BLYP run on (100) CaTi2Ir2 surface (space group I4/mmm, no. 139), slab thickness = 4.2 Å (remark: doubtful: it includes the strain energy of another functional's geometry) finished: surface energy γ = 1.49 J/m²
BLYP run on CaAl2Si2-type BaMg2As2 (space group P-3m1), (11-20) surface, 13.4 Å film (remark: doubtful: it includes the strain energy of another functional's geometry) finished: surface energy γ = 0.52 J/m²
HISS run on (11-20) Zr2TiN surface (space group P63/mmc, no. 194), slab thickness = 7.9 Å (remark: doubtful: it includes the strain energy of another functional's geometry) finished: surface energy γ = 2.20 J/m²
PET-OMat-S (machine-learned potential) run on (110) NbRhCoGa surface (space group F-43m, no. 216), slab thickness = 4.3 Å finished: surface energy γ = 1.65 J/m²